Computed values

rhombohedral NiRh₄Ge₂ (R3̄m); r²SCAN; γ (most stable face and termination): 1.39 J m⁻²; WF of the most easily formed facet in its most stable termination: 4.71 eV
cubic Ti₆IrGa (Pm3̄); PBEsol; γ (most stable face and termination): 2.03 J m⁻²
orthorhombic Ti₂Be₂Ga (Cmmm); r²SCAN; γ (most stable face and termination): 1.70 J m⁻²
hexagonal AlZr₃N₂ (P6₃/mmc); r²SCAN; γ (most stable face and termination): 1.65 J m⁻²; WF of the most easily formed facet in its most stable termination: 3.34 eV
Y6In2N (Fm-3m); r²SCAN; γ (most stable face and termination): 0.84 J m⁻²; WF of the most easily formed facet in its most stable termination: 3.05 eV
hexagonal Sc₁₀Bi₃Te₃ (P6̄2m); r2SCAN+rVV10; γ (most stable face and termination): 0.90 J m⁻²
tetragonal ThSbTe (P4/nmm); r2SCAN+rVV10; γ (most stable face and termination): 0.52 J m⁻²; WF of the most easily formed facet in its most stable termination: 3.89 eV
orthorhombic ZrMoGe (Pnma); r²SCAN; γ (most stable face and termination): 1.90 J m⁻²; WF of the most easily formed facet in its most stable termination: 4.19 eV
monoclinic NiTeO₄ (P2₁/c); r2SCAN+rVV10; γ (most stable face and termination): 1.03 J m⁻²
La3Zn2Sn2 (Immm); PBEsol; γ (most stable face and termination): 0.62 J m⁻²; WF of the most easily formed facet in its most stable termination: 2.47 eV
LaNi2B2 (I4/mmm); r²SCAN; γ (most stable face and termination): 0.48 J m⁻²; WF of the most easily formed facet in its most stable termination: 2.94 eV
triclinic InWO₄ (P1̄); r2SCAN+rVV10; γ (most stable face and termination): 0.27 J m⁻²
orthorhombic GdNiGe₃ (Cmmm); r²SCAN; γ (most stable face and termination): 0.96 J m⁻²; WF of the most easily formed facet in its most stable termination: 4.07 eV
orthorhombic YWC₂ (Pnma); r²SCAN; γ (most stable face and termination): 1.34 J m⁻²; WF of the most easily formed facet in its most stable termination: 3.11 eV
tetragonal Ti₅Te₄ (I4/m); r²SCAN; γ (most stable face and termination): 0.31 J m⁻²; WF of the most easily formed facet in its most stable termination: 4.00 eV
rock-salt YAs (Fm-3m); r2SCAN+rVV10; γ (most stable face and termination): 0.90 J m⁻²; WF of the most easily formed facet in its most stable termination: 4.01 eV
orthorhombic Sc₄SbS₂ (Cmcm); r²SCAN; γ (most stable face and termination): 0.79 J m⁻²; WF of the most easily formed facet in its most stable termination: 3.34 eV
orthorhombic Sc₂Rh₅Si (Cmmm); r²SCAN; γ (most stable face and termination): 1.95 J m⁻²
monoclinic CaSi₂O₅; r2SCAN+rVV10; γ (most stable face and termination): 0.77 J m⁻²
tetragonal LaIrGe (I4₁md); r²SCAN; γ (most stable face and termination): 0.97 J m⁻²
tetragonal Zr₂WSi₂ (P4/mbm); r²SCAN; γ (most stable face and termination): 2.09 J m⁻²
tetragonal Fe₂Co₂Al (I4/mmm); r²SCAN; γ (most stable face and termination): 2.23 J m⁻²; WF of the most easily formed facet in its most stable termination: 4.72 eV
NbMo3 (Fm-3m); r²SCAN; γ (most stable face and termination): 2.84 J m⁻²; WF of the most easily formed facet in its most stable termination: 4.49 eV
La2SnAs (Cmcm); r²SCAN; γ (most stable face and termination): 0.64 J m⁻²; WF of the most easily formed facet in its most stable termination: 3.27 eV